Calculated properties

| Compound | Space group | Theory | Result |
|---|---|---|---|
| Na$_2$BeO$_2$ (sodium beryllate) | P2$_1$/c | r2SCAN with spin–orbit coupling | valence spin splitting 0.00 meV; valence spin splitting coefficient α 0.00 eV Å; conduction spin splitting 0.00 meV; conduction spin splitting coefficient α 0.00 eV Å |
| AlO$_6$SbSn | P$\bar{3}$1c | r2SCAN with spin–orbit coupling | valence spin splitting 0.00 meV; valence spin splitting coefficient α 0.00 eV Å; conduction spin splitting 0.00 meV; conduction spin splitting coefficient α 0.00 eV Å |
| O$_6$ScTaZr | P4$_2$nm | r2SCAN with spin–orbit coupling | valence spin splitting 0.00 meV; conduction spin splitting 32 meV |
| BBaBiSe$_4$ | P2$_1$/m | r2SCAN with spin–orbit coupling | valence spin splitting 0.00 meV; valence spin splitting coefficient α 0.00 eV Å; conduction spin splitting 0.00 meV; conduction spin splitting coefficient α 0.00 eV Å |
| NaTlGa2Cl8 | R-3 | r2SCAN with spin–orbit coupling | valence spin splitting 0.00 meV; valence spin splitting coefficient α 0.00 eV Å; conduction spin splitting 0.00 meV; conduction spin splitting coefficient α 0.00 eV Å |
| AuI$_4$NaO$_{12}$ | P2$_1$/c | r2SCAN with spin–orbit coupling | valence spin splitting 0.00 meV; valence spin splitting coefficient α 0.00 eV Å; conduction spin splitting 0.00 meV; conduction spin splitting coefficient α 0.00 eV Å |
| C$_2$KLuO$_6$ | C2/c | r2SCAN with spin–orbit coupling | valence spin splitting 0.00 meV; valence spin splitting coefficient α 0.00 eV Å; conduction spin splitting 0.00 meV; conduction spin splitting coefficient α 0.00 eV Å |
| C$_{16}$H$_{18}$N$_4$O$_4$ | P$\bar{1}$ | r2SCAN with spin–orbit coupling | valence spin splitting 0.00 meV; valence spin splitting coefficient α 0.00 eV Å; conduction spin splitting 0.00 meV; conduction spin splitting coefficient α 0.00 eV Å |
| CeCsNaO$_3$ | P2$_1$/m | r2SCAN with spin–orbit coupling | valence spin splitting 0.00 meV; valence spin splitting coefficient α 0.00 eV Å; conduction spin splitting 0.00 meV; conduction spin splitting coefficient α 0.00 eV Å |
| Cs$_2$Li$_2$SeTe | P4mm | r2SCAN with spin–orbit coupling | valence spin splitting 0.00 meV; conduction spin splitting 0.00 meV |
| FrHP | P1 | r2SCAN with spin–orbit coupling | valence spin splitting 58 meV; conduction spin splitting 7 meV |
| LaY3Te6 | P21/m | r2SCAN with spin–orbit coupling | valence spin splitting 0.00 meV; valence spin splitting coefficient α 0.00 eV Å; conduction spin splitting 0.00 meV; conduction spin splitting coefficient α 0.00 eV Å |
| I$_8$La$_2$Sn | C2/m | r2SCAN with spin–orbit coupling | valence spin splitting 0.00 meV; valence spin splitting coefficient α 0.00 eV Å; conduction spin splitting 0.00 meV; conduction spin splitting coefficient α 0.00 eV Å |
| BiC$_4$N$_4$RbS$_4$ | P2$_1$2$_1$2 | r2SCAN with spin–orbit coupling | valence spin splitting 17 meV; valence spin splitting coefficient α 0.12 eV Å; conduction spin splitting 190 meV; conduction spin splitting coefficient α 0.77 eV Å |
| TlGaTeO6 | P-31c | r2SCAN with spin–orbit coupling | valence spin splitting 0.00 meV; valence spin splitting coefficient α 0.00 eV Å; conduction spin splitting 0.00 meV; conduction spin splitting coefficient α 0.00 eV Å |
| Cl$_6$FrSb | C2/c | r2SCAN with spin–orbit coupling | valence spin splitting 0.00 meV; valence spin splitting coefficient α 0.00 eV Å; conduction spin splitting 0.00 meV; conduction spin splitting coefficient α 0.00 eV Å |